First-principles data

| Crystal | Symmetry | System | Functional | Remark | Result |
|---|---|---|---|---|---|
| Cu2O | Pn-3m | Cl on O's site next to Cl on O's site, charge -2, atom: Cl with 4 Cu at 2.17 to 2.54 Å and 1 O at 2.77 Å, part of the defect | r2SCAN | - | ground-state partial charge on chlorine from Bader analysis -0.61 e |
| reaction AsCl2(NiPr2)(g) → AsCl2(g) + NiPr2(g) | - | - | PBE0-D3(BJ)//ωB97X-D3(BJ) | not checked against measurements | dissociation energy at 0 K 2.44 eV |
| Ag_6 cluster on α-cristobalite SiO2(101) (2.4 OSiMe3/nm², 2.4 OH/nm²) | - | lowest-lying isomer found, unreacted with the support | r2SCAN+rVV10 | this method missed its lab check; an atom lies within the surface; may include a change of the surface itself; includes the cost of raising sunken adatoms to the surface; the program warned about an electronic state | reaction energy for cluster(N) → cluster(N−1) + isolated adatom, all adsorbed 2.08 eV |
| bare a-InGaZnO4 surface | - | surface O atom (bonded to Ga and In, and to In of the adsorbate; 0.1 Å below the adsorbate-free surface's top heavy atom) beside adsorbed InCp (with a ligand detached from its metal), θ = 0.86 nm⁻² | PBEsol ΔSCF on r2SCAN+rVV10 geometries | its lab check passed, but had no case like this; one small patch, and a learned potential made the glass; partly dissociated, with a bond stretched by over 18% | O 1s CLS relative to the substrate component 0.28 eV |
| protonolysis reaction HfI4(g) + H2O2(g) → Hf(OOH)I3(g) + HI(g) | - | - | transition-state theory with Eckart tunneling on ωB97M-V//ωB97X-D3(BJ) | this method missed its lab check on rates | log10 of the bimolecular rate constant in cm³/(molecule·s) at 100 °C (high-pressure limit) -14.4; log10 of the bimolecular rate constant in cm³/(molecule·s) at 200 °C (high-pressure limit) -14.3; log10 of the bimolecular rate constant in cm³/(molecule·s) at 300 °C (high-pressure limit) -14.2; log10 of the bimolecular rate constant in cm³/(molecule·s) at 400 °C (high-pressure limit) -14.1 |
| clean GaAs(111)B-2×2 | - | reaction SiH4(g) → SiH3* + H* (dissociative adsorption) at two atoms of one trimer (bare As and bare As), 1.66 nm² cell | HSE06-D3(BJ)//r2SCAN+rVV10 | not checked against measurements; other bonds change too | energy of reaction, from isolated reactants to product 1.09 eV |
| α-SnO | P4/nmm | N on O's site next to a vacancy of O, charge +1, C1 symmetry, local vibrational mode: the only one | RPBE at r2SCAN's lattice | its lab check passed, but had no case like this | vibrational frequency in the harmonic approximation 581 1/cm |
| N grain-boundary diffusion in fcc Ir along the Σ5 (310)[001] symmetric tilt boundary | - | - | r2SCAN | this method missed its lab check | N interstitial migration barrier along [001] 0.89 eV; N interstitial migration barrier along [1-30] 1.02 eV |
| interstitial H in amorphous In-Sn-Zn-O with an In:Sn:Zn atomic ratio of 4:1:1 | - | mean over samples | DD-PBE0 + transition-state theory with r2SCAN prefactors | a learned potential made the glass; the activation energy is too high, to judge by measurements on In-Ga-Zn oxides | Arrhenius activation energy of the defect diffusivity (q = +1, 100–400 °C) 1.21 eV |
| entrance-channel complex of the gas-phase In(CH3)F2 + HF → InF3 + CH4 protolysis | - | S = 0 | r2SCAN-D4//ωB97X-D3(BJ) | not checked against measurements | enthalpy relative to the separated reactants at 298 K -69.3 kJ mol⁻¹ |
| SiH3Cl adsorbed on Si-terminated NbSi2(10-12) precovered with 16.3 F per nm² | - | surface cell area 1.53 nm² | optB88-vdW//rev-vdW-DF2 | the same calculation in rev-vdW-DF2 missed its lab check on clean surfaces; the surface itself rearranges; an adsorbed state may be short-lived; it may split as it lands; the layer has a lower arrangement that the search missed; may include a further rebuilding of the surface; it binds differently on the clean surface | adsorption energy penalty vs. the clean surface (positive = weaker binding) 0.45 eV |
| saddle-point geometry for N migrating into the Si-terminated tetragonal WSi2(112) surface | - | 9.7 at./nm² of adsorbed N (8 per simulation cell), path linking the weakest-bound atom's most stable surface and subsurface (to 2.15 Å depth) sites, others as surface spectators | rev-vdW-DF2 | the layer reconstructs the surface, and other reconstructions may be lower; the highest saddle may be that of a move along the surface | lower of the two N vibrational frequencies perpendicular to the path (host atoms fixed) 263 1/cm; higher of the two N vibrational frequencies perpendicular to the path (host atoms fixed) 655 1/cm |
| ferroelectric orthorhombic HfO2 | - | complex of a substitutional titanium impurity at the hafnium site and an interstitial hydrogen atom, lowest-energy structure taken separately for each charge | r2SCAN | the supercell may bias an open shell's anisotropy; not checked against measurements | rate of change of the formation energy with equibiaxial tensile strain in (001), charge -2, Fermi level at the top of the valence band -11 meV/%; strain derivative of the defect formation energy under uniaxial tension along [100], charge state -2, Fermi level at the VBM 55 meV/% |
| non-polar orthorhombic (Pbcn) Hf0.5Zr0.5O2 with S on 6.25% of the anion sites | - | zero stress, one Hf16Zr16O60S4 special quasirandom structure (SQS) | r2SCAN | not checked against measurements | pseudocubic short-axis length 5.044 Å; intermediate pseudocubic lattice constant 5.259 Å; longest edge of the pseudocubic cell 5.745 Å |
| tetragonal Mg1 Se2 Zn1 | P-4m2 | substitutional palladium impurity at the magnesium site, ordered alloy | r2SCAN+rVV10 | - | Q_Bader(Pd), q = 0 0.29 e; Q_Bader(Pd), q = -1 0.14 e; Q_Bader(Pd), q = -2 -0.23 e |
| splitting of CH3NC(CH2)N* into CH2CN* and CH3N* on the NiAl(100) surface with aluminum as the outermost layer | - | - | r2SCAN+rVV10//rev-vdW-DF2 | not checked against measurements | ΔE_r (each adsorbed species calculated separately) 0.42 eV |
| ruthenocene on clean Au(111) | - | 0.86 intact molecules per nm² | r2SCAN+rVV10 | the real surface's reconstruction is left out | min. nonbonded d(C···Au), C in adsorbate, Au in surface 3.04 Å |
| gaseous Si(OMe)3(StBu) | - | name: (tert-butanethiolato)trimethoxysilane | G0W0@ωB97X-D3(BJ)//ωB97X-D3(BJ) | not checked against measurements | IE of occupied level 20, numbered from the top with degenerate levels merged 22.3 eV; IE of occupied level 21, numbered from the top with degenerate levels merged 22.3 eV; IE of occupied level 22, numbered from the top with degenerate levels merged 22.4 eV; IE of occupied level 23, numbered from the top with degenerate levels merged 25.8 eV; IE of occupied level 24, numbered from the top with degenerate levels merged 30.9 eV; IE of occupied level 25, numbered from the top with degenerate levels merged 31.7 eV |
| gas-phase abstraction from Ga(C2H5)3 by atomic oxygen to form Ga(CH3CH)(C2H5)2 and OH | - | - | ωB97X-D3(BJ) | - | entropy of reaction at 298 K and 1 bar 33.3 J/(mol K); ZPE contribution to the enthalpy of reaction -11.4 kJ mol⁻¹ |
| amorphous In-Ga-O with In:Ga = 3:1 | - | Ga atom (bonded to 4 O; 3.74 Å from the defect) at an O vacancy holding one H (charge +1; as H on metal; the missing O was bonded to 3 In and 1 Ga; nearest metals In at 2.1 Å, In at 2.1 Å, Ga at 2.4 Å, In at 2.6 Å and In at 3.6 Å) | HSE06 on r2SCAN geometries | such values missed their lab check; a learned potential made the glass | ⁷¹Ga NMR quadrupolar coupling parameter C_Q 18.1 MHz |
| hexagonal La2O3(0001) hydroxylated to 10.0 OH groups/nm² | - | O atom (in C6H17HfN2O; bonded to H and Hf, and to La of the surface; accepting an H bond from O) of the adsorbed product of the step O-Hf(NEtMe)3* + H2O → O-Hf(NEtMe)2(OH)* + HNEtMe (earlier: Hf(NEtMe)4 binds at O-H and loses NEtMe as HNEtMe), θ = 0.83 nm⁻² | r2SCAN on r2SCAN+rVV10 geometries | one of several forms of this termination; the surface is metastable, as it has a lower form; the product may have lower forms; a little less sure, as it converged slowly | q_Bader(O) with the core hole (hole charge included) -0.79 e; Bader electron gain ΔN of the adsorbate in response to core ionization (overestimates the transferred charge) 0.17 |
| CoI2 adsorbed on the Co/Si-terminated CoSi2(110) surface | - | - | RPBE//rev-vdW-DF2 | the same calculation in rev-vdW-DF2 missed its lab check on binding energies | adsorption free energy in the harmonic approximation at 200 °C and 10 Pa -1.20 eV; adsorption free energy in the harmonic approximation at 300 °C and 10 Pa -0.92 eV; adsorption free energy in the harmonic approximation at 400 °C and 10 Pa -0.64 eV |
| Ni_i in amorphous InGaZnO4 | - | net charge +2, mean of the cells | r2SCAN | not checked against measurements; a learned potential made the glass | diffusion barrier for 10 Å of travel starting at the global-minimum site 2.15 eV |
| amorphous In-Ga-Zn oxide (In:Ga:Zn = 2:1:3) | - | Zn atom (bonded to 4 O at 1.94 to 2.02 Å), defect-free, quenched sample 7 | r2SCAN with semicore states | such values missed their lab check; a learned potential made the glass | ⁶⁷Zn quadrupole coupling C_Q (eQV_zz/h) -16.4 MHz |